Calculated properties

[PBEsol] RbC2N3, (100) film, about 9 Å thick: ionization potential (IP) = 6.27 eV
[HSE06@PBE] wurtzite MgTe [P63mc]: computed widest DOS gap near the Fermi level EF = 3.334 eV, computed HOMO-LUMO gap = 3.334 eV [experimental value: band gap = 3.49 eV (β, wurtzite, direct)]
[PBEsol] CdZnO2 [#156], N on the O site (site 2 of 8), 12.5% N: computed HOMO-LUMO gap = 0.000 eV
[PBE+D3(BJ)] Cs3RbAu7Sn2 [#160]: density of states within about 0.4 eV of the Fermi energy = 0.257 states/eV per atom